Computed values

trigonal Sr2MgH6 (No. 164), -1% [11-20] uniaxial strain
functional: DFT-r2SCAN
remark: doubtful
electron effective mass: 0.42 electron masses

tetragonal ordered InP0.4As0.6 (No. 119), (110) biaxial strain, ε = +0.8%
functional: DFT-PBEsol
energy relative to the unstrained cell: 0.805 meV/atom
mean in-plane stress, positive in tension: 0.606 GPa